Simulation summary

TaNb2W3C5 [Cm] by LDA (remark: doubtful: it includes the strain energy of another functional's geometry) => excess enthalpy over a mechanical mixture of Cm Nb3W3C5 and Cm Ta3W3C5 -4.386 meV/atom
Heusler Co2MnGa [Fm-3m] by r²SCAN => mean density of states in a window of roughly ±0.4 eV centred on E_F 0.728 states/eV per atom, spin polarization ratio near the Fermi energy 16.17 %, largest local magnetic moment (spin contribution) 2.885 μB; vs lab value: ordered moment 3 μB (L21, for Mn)
Mo2V2Se3Te5 [Pm], sheet, 2 layers by RPBE (remark: doubtful) => electron work function 4.60 eV
W4Ag [I4/mmm], (110)-oriented surface, 6.8 Å film by GGA-PBEsol => E_surf 2.76 J/m^2